formula & space group & theory & remark & relative energy (rocksalt phase = 0) [meV atom⁻¹] \\
\hline
TiN & R3m & hybrid DFT (HSE06) & doubtful: it includes the strain energy of another functional's geometry & 82.28 \\
zinc-blende SrO & F$\bar{4}$3m & WC & doubtful: it includes the strain energy of another functional's geometry & 186.2 \\